DFT results

compound  symmetry  case  observed  theory  remark  result
Ti3B4N  R-3m  spin-orbit: if heavy  -  phonons alone in r2SCAN, at 300 K  -  phonon-limited resistivity at 300 K in r2SCAN, with any correction for spin-orbit coupling 21.67 μΩ cm; mean free path of electrons at 300 K in r2SCAN, with any correction for spin-orbit coupling 6.5 nm
KHg2F5  P21/c  -  -  r²SCAN  -  shear modulus 20 GPa; Young's modulus 53 GPa
delafossite LaCuO2  R-3m  temperature: 300  -  Boltzmann equation in r2SCAN  -  mean lattice thermal conductivity at 300 K by the Boltzmann equation in r2SCAN 15.10 W/(m K); lattice thermal conductivity in its worst direction at 300 K by the Boltzmann equation in r2SCAN 12.51 W/(m K); ratio of the best direction's lattice thermal conductivity to the worst's at 300 K by the Boltzmann equation in r2SCAN 1.62; mean width of the phonons, as a share of their frequency, at 300 K by the Boltzmann equation in r2SCAN 2.58 %; share of the lattice thermal conductivity that is tunnelling between modes at 300 K by the Boltzmann equation in r2SCAN 0.98 %
Sr2AlSiO6  Fm-3m  -  -  r²SCAN  -  net magnetic moment 0.00 μB/atom
Fe5RuBe4Si6  I4/mmm  -  -  r²SCAN  -  bulk modulus 232 GPa
ordered GeTe0.75S0.25  R-3m  temperature: 600, bands: hse06, carriers: holes, doping: 19  -  AMSET without the carriers' screening of phonons (r2SCAN's bands fitted to HSE06's, with spin-orbit coupling)  -  Seebeck coefficient with 10¹⁹ holes per cm³ at 600 K by AMSET 312 μV/K
MoO3  R3  temperature: 900, carriers: electrons, doping: 19  -  r²SCAN  -  polar phonon's effective energy 79 meV; longitudinal modulus, as AMSET was given it 64 GPa
Mg2SiO4  R-3  -  Mg2SiO4 (forsterite, Pnma): band gap = 8.7 eV (300 K, normal-incidence specular reflectance)  HSE06  -  theoretical band gap 6.07 eV
PbTa2O6  R-3m  -  -  r2SCANh  without LO-TO splitting  highest zone-center phonon frequency 946 cm-1
MgCo2V2O8  C2/m  -  -  r2SCAN+U  -  volume 11.0 Å³/atom
Cu6Zn6Ge  I4/mmm  -  -  r²SCAN  -  root-mean-square Fermi velocity 11.06 10⁵ m/s
Ba4Zn4Sn18Ge  I-43m  temperature: 600, bands: hse06, carriers: holes, doping: 19  -  strained cells' levels (r2SCAN, without spin-orbit coupling)  -  holes' deformation potential 2.0 eV
Cu2BeSnTe4  I-4  -  -  perturbation theory (r2SCAN)  -  electronic permittivity, as AMSET was given it 13.2
MgMoB4  P6/mmm  spin-orbit: if heavy  -  linear response in r2SCAN  -  electron-phonon coupling λ 0.34
SnGeO3  R-3  carriers: holes  -  a thermal average over PBEsol's bands (fitted to HSE06's)  -  holes' conductivity mass on HSE06's bands 0.568 mₑ
TiV2O7  P1  -  -  r2SCAN+U  without LO-TO splitting  highest zone-center phonon frequency 1063 cm-1
ordered Ba0.75Ca0.25CeP2  R-3m  -  -  r²SCAN  -  density 4.66 g/cm³; energy above competing phases 61 meV/atom; cohesive energy 4.65 eV/atom
Mg4P6N12Te  I-43m  -  -  r2SCAN, quasi-harmonic to first order  -  mean linear thermal expansion at 300 K by r2SCAN 2.5 10⁻⁶/K; mean linear thermal expansion from 300 to 1000 K by r2SCAN 4.1 10⁻⁶/K; mean Grüneisen parameter at 300 K by r2SCAN 0.60; thermal pressure coefficient at 300 K by r2SCAN 1.14 MPa/K
Na6BP(PO4)2  Imm2  -  -  r2SCAN+rVV10  -  density 2.49 g/cm³; energy above competing phases 100 meV/atom; cohesive energy 4.68 eV/atom
Fr4SF2  Cmmm  -  -  DD-r2SCANH with spin-orbit coupling  -  excess of the least direct gap over the band gap by DD-r2SCANH 0.22 eV
Ru3O8  Pmma  -  -  r²SCAN  -  formation energy -0.87 eV/atom
LaPdSi3  I4mm  (100) facet  -  r²SCAN  -  work function 3.71 eV
Au2Hg  Immm  (010) facet  -  r2SCAN+rVV10  -  work function 4.77 eV
Ga2Ge2As  I41/amd  (112) facet  -  r²SCAN  -  surface energy 0.82 J/m2